Relaxed structures from a DFT study of the gas-phase protolysis Ga(OH)F2 + H2O → Ga(OH)2F + HF

They can include metastable forms and fragments. Learned potentials proposed many of the starting structures.

The reactants' complex (2 F, 1 Ga, 3 H and 2 O atoms, singlet), relaxed in ωB97X-D3(BJ):
8
pbc="F F F"
Ga 0.456 0.077 -0.59
F -0.045 0.879 -2.067
F 1.046 -1.576 -0.776
O 0.991 1.051 0.813
H 1.196 1.968 0.604
O -1.255 -0.592 0.35
H -1.186 -1.559 0.409
H -1.204 -0.247 1.257
